First-principles data

- reaction Ru(C6H6)(chd)* → Ru(C6H6)* + chd* on Al-terminated RuAl(100) precovered with 22.3 Ru per nm², 1.61 nm² cell, chd: 1,3-cyclohexadiene: harmonic transition-state theory on r²SCAN+rVV10//rev-vdW-DF2 (remark: the same calculation in rev-vdW-DF2 missed its lab check on clean surfaces' barriers; the search may have missed a lower arrangement of the layer; no saddle, and the path may rise further; may be too fast, as any rise to the separated fragments isn't counted) log10 of the reaction probability per collision from the gas (300 °C) 0.0
- α-aluminum(III) oxide, magnesium-for-aluminum substitution complexed with a carbon-for-oxygen substitution, charge 0, spin 1/2, about C1 symmetry, nucleus: Al with 5 O at 1.85 to 1.98 Å and 1 C at 2.05 Å, 2.05 Å from the atom with the most spin: PBEsol on HSE06 geometries quadrupole coupling eQVzz/h of ²⁷Al -5.09 MHz, net spin on the atom (in its Voronoi cell) 0.033 electrons
- HfO2 (space group P42/nmc), Ag on Hf's site: DD-RSH-CAM (remark: a further charge may be stable) highest stable charge 1 e, lowest stable charge -4 e
- cubic Ir$_3$Ta (space group Pm$\bar{3}$m), brittle cleavage parallel to the (111) crystallographic plane, L1₂ structure, cleaved between planes 2.25 Å apart, both faces terminated by mixed Ir–Ta layers: PBEsol on rescaled r²SCAN geometries (remark: not checked against measurements) relaxed work of separation (both faces together, in the 1×1 cell) 6.09 J/m², rigid work of separation (both faces together, unrelaxed) 6.32 J/m², peak traction (in rigid separation, estimated at r2SCAN's peak opening) 46.4 GPa
- diamond-cubic Ge (space group Fd-3m), Bi on Ge's site next to a vacancy of Ge, at the measured lattice, charge -2, spin 1/2, about Cs symmetry, nucleus: Ge with 3 Ge at 2.47 to 2.52 Å, with the most spin, mean of 2 alike: PBEsol on HSE06 geometries (remark: probably depends on the cell's size; sensitive to the k-mesh; the isotropic part lacks core polarization) isotropic ⁷³Ge hyperfine coupling a -94.5 MHz, axial ⁷³Ge hyperfine coupling b (A∥ = a + 2b) -4.52 MHz
- EtOH adsorbed on hydroxylated monoclinic ZrO2(001), with 7.5 bridging OH per nm², non-dissociative adsorption, θ = 0.93 nm⁻²: r²SCAN+rVV10 net Bader charge on the adsorbate 0.02 e, vacuum level shift on adsorption -0.58 eV
- amorphous In-Zn mixed oxide with a molar In-to-Zn ratio of 5:1, In atom (bonded to 5 O; 3.92 Å from the defect) at interstitial H (charge -1; as a hydroxyl; nearest metals In at 2.5 Å, In at 2.5 Å, In at 2.6 Å, In at 2.9 Å and In at 2.9 Å): DFT-r2SCAN (remark: not checked against measurements; a learned potential made the glass; the structure isn't a minimum in HSE06; it may ionize in a larger cell; metals trap two of the electrons, and in HSE06 such forms are almost never as stable as charge +1; includes a lasting rearrangement of the glass; without the cell's charged background, about 0.2 eV higher per unit of positive charge; with the core hole its sign may differ) initial-state In 1s binding-energy shift (relative to its element's mean in the defect-free film) 0.40 eV, initial-state In 1s binding-energy shift (relative to the same atom without the defect) 0.18 eV
- silanol-terminated SiO$_2$ (α-cristobalite, (101) face) with 4.9 single ≡Si–OH sites per nm², N atom (in a molecule with no bond to the surface; bonded to B and 2 C; accepting an H bond from O; one of 3 alike) of intact adsorbed B(NMe2)3, at a coverage of 0.61/nm²: r²SCAN on r²SCAN+rVV10 geometries Bader charge of N (ground state) -1.52 e, Bader charge of N (with the core hole, counting its charge) -1.33 e, adsorbate's gain of Bader electrons with the core hole (which overstates the charge transfer) 0.07, range of the initial-state N 1s shifts over the like atoms (highest less lowest) 0.19 eV
- 3C-carborundum (space group F$\bar{4}$3m), gold-for-carbon substitution, q = +1, defect density 1×10²⁰ cm⁻³, without phonon-carrier scattering: HSE06 (partly with r²SCAN force constants) + T-matrix and Boltzmann transport (remark: the same calculation in r2SCAN missed its lab check on dopants that give free carriers; the defect's scattering is probably a little low; rough, as its electronic state depends on the k-points; the force constants are rough) mean phonon-defect scattering rate from the force-constant change alone (2 THz) 0.25 ns⁻¹, mean phonon-defect scattering rate from the force-constant change alone (3 THz) 1.7 ns⁻¹, mean phonon-defect scattering rate from the force-constant change alone (4 THz) 8.1 ns⁻¹, mean phonon-defect scattering rate from the force-constant change alone (6 THz) 210 ns⁻¹, mean phonon-defect scattering rate from the force-constant change alone (8 THz) 160 ns⁻¹, mean phonon-defect scattering rate from the force-constant change alone (12 THz) 130 ns⁻¹
- monoclinic InGaZnO$_4$ (indium gallium zinc oxide) (space group P2/m), rhodium-for-gallium substitution, Ga and Zn ordered in rows, charge -1, spin 1/2, about Cs symmetry, nucleus: Zn with 4 O at 1.95 to 1.99 Å, 3.14 Å from the atom with the most spin, mean of 2 alike: DD-PBE0 on HSE06 geometries net spin on the atom (in its Voronoi cell) 0.013 electrons
- amorphous Ga-Zn mixed oxide with a molar Ga-to-Zn ratio of 5:1, O atom (bonded to 3 Ga; 3.08 Å from the defect) at an O vacancy (charge 0; the missing O was bonded to 3 Ga; nearest metals Ga at 1.2 Å, Ga at 1.7 Å, Ga at 2.6 Å, Ga at 3.1 Å and Ga at 3.1 Å): LAK on r²SCAN geometries (remark: such values missed their lab check; a learned potential made the glass; includes a lasting rearrangement of the glass) quadrupole coupling C_Q of ¹⁷O 5.46 MHz
- Si$_3$N$_4$/GaN (polar faces), Ga atom (bonded to 4 N at 1.87 to 1.99 Å; 3.0 Å from the defect's centre; 1.4 Å into the GaN from the interface at the N face (000-1) of GaN) at a Si dangling bond (backed by three N) (charge 0; spin moment 1 μB; 1.0 Å into the amorphous Si3N4 from the interface at the N face (000-1) of GaN) in a stack: HSE06 ΔSCF (remark: atoms' shifts narrowly missed their lab check; one small model of the interface; the mean of any spin-split line) core-level Ga 2p binding-energy shift (relative to the same atom without the defect) -0.01 eV
- Au-for-Ti substitution in amorphous TiB$_2$, mean of the per-site values: RPBE on r²SCAN geometries (remark: not checked against measurements; a learned potential made the glass; some hops don't start from their lowest state; some hops differ from the host atom's; sites were chosen for an easy hop of the host's atom) binding energy to a neighbouring Ti vacancy (positive if they attract) 0.20 eV
- non-crystalline In–Ga–Zn oxide with [In]:[Ga]:[Zn] = 2:3:1, O atom (bonded to 1 In, 1 Ga and 1 Zn; to 1 In, 1 Ga and 2 Zn without the defect; 2.23 Å from the defect) at an O vacancy (charge +2; the missing O was bonded to 2 Ga and 1 Zn; nearest metals Ga at 1.7 Å, Ga at 2.3 Å, Zn at 2.5 Å, Ga at 3.4 Å and Zn at 3.7 Å): HSE06 on r²SCAN geometries (remark: such values missed their lab check; a learned potential made the glass; includes a lasting rearrangement of the glass) quadrupole coupling C_Q of ¹⁷O 5.25 MHz
- single Fe adatom on bare rutile TiO2(110), unreacted with the surface: HSE06+D3(BJ)//r²SCAN+rVV10 (remark: the same calculation in r2SCAN+rVV10 missed its lab check; the program warned about an electronic state; depends on the slab's thickness) binding energy against the free atom (positive if bound) 2.05 eV
- amorphous In-Ga mixed oxide with a molar In-to-Ga ratio of 1:2, Ga atom (bonded to 5 O at 1.84 to 2.22 Å), no defects, quench #4: r²SCAN with semicore states (remark: such values missed their lab check; a learned potential made the glass) quadrupole coupling C_Q of ⁷¹Ga -19.2 MHz
- rs-GaN with 25 cation% Mg and 8.33 cation% W, σ = 0, single SQS configuration, Ga$_{32}$Mg$_{12}$W$_4$N$_{48}$: HSE06 on r²SCAN+rVV10 geometries (remark: this method missed its lab check) computed band gap (counting any defect levels) 2.45 eV
- amorphous Ga-Zn mixed oxide with a molar Ga-to-Zn ratio of 1:2, O atom (bonded to 1 Ga and 2 Zn at 1.82 to 1.92 Å), no defects, quench #7: LAK on r²SCAN geometries (remark: such values missed their lab check; a learned potential made the glass) quadrupole coupling C_Q of ¹⁷O 5.24 MHz
- hexagonal MoP (molybdenum monophosphide) (space group P$\bar{6}$m2), vanadium diffusing by the vacancy mechanism, substitutional on the Mo site, paired with V_Mo: optB86b-vdW on r²SCAN geometries (remark: not checked against measurements) solute-vacancy binding energy (positive if they attract) 0.00 eV
- C_O + H near the interface of amorphous HfO$_2$ on amorphous InGa$_3$Zn$_2$O$_8$, 1.9 Å from interface 1 on the amorphous InGa$_3$Zn$_2$O$_8$ side: DFT-HSE06 (remark: one site in one model; its depth differs with its charge) net spin moment (charge state +3) 0.00 μB
- [Cu(C$_2$H$_2$N$_3$)(C$_2$H$_3$N$_3$)(H$_2$O)$_3$]⁺ dissolved in water, square pyramidal, doublet, ligand bound by 2 ring N, protonated at ring N; ligand, in any protonation state: 1,2,4-triazole: B3LYP-D4/C-PCM with no outer waters shortest bond length from Cu to the ligand's ring N 1.964 Å, longest bond length from Cu to the ligand's ring N 1.996 Å, shortest bond length from Cu to water 2.044 Å, longest bond length from Cu to water 2.291 Å
- reaction Al(N(CH3)2)(iPr-amd)* → Al(N(CH3)2)* + iPr-amd* on Al/Cu-terminated η2-CuAl(001) (axes b < c < a), iPr-amd: N,N'-diisopropylacetamidinate: optB88-vdW//rev-vdW-DF2 (remark: the same calculation in rev-vdW-DF2 missed its lab check; the barrier may be too low, as DFT didn't follow the whole path; DFT didn't follow the whole path) activation barrier from the adsorbed reactant 0.92 eV
- RuAl(110)/Pca2_1-Hf$_{0.5}$Zr$_{0.5}$O$_2$(001)/RuAl(110) heterostructure under short-circuit boundary conditions, 8 cation planes thick, ordered alloy, CsCl-type RuAl strained to the film, abrupt single-domain model, polarization referenced to cubic fluorite, 1/2 O added per outermost cation at the top interface, P pointing away from the top interface: HSE06 band edges on the r²SCAN+rVV10 line-up (remark: this method missed its lab check) electron barrier (interface that the polarization points away from) 2.08 eV, electron barrier (interface that the polarization points toward) 2.11 eV, hole barrier (interface that the polarization points away from) 3.70 eV, hole barrier (interface that the polarization points toward) 3.66 eV
- bare Ru(0001) surface, ordered monolayer of the thiol C18H38S (R-SH → RS* + ½ H2, R = octadecyl), surface density 4.54 molecules per nm², 2 in each cell: r²SCAN+rVV10 on rev-vdW-DF2 geometries (remark: not checked against measurements) reaction energy per molecule (from the uncoated surface and the gas, negative if favourable) -3.82 eV, work function of the uncoated surface 5.16 eV